At the r2SCAN meta-GGA level, the Al_{Zn}–H_{i} center in zinc-blende ZnS (F-43m) shows a metastable (+/2+) level relative to the valence band maximum of 1.56 eV and a metastable (0/+) level relative to the valence band maximum of 0.22 eV.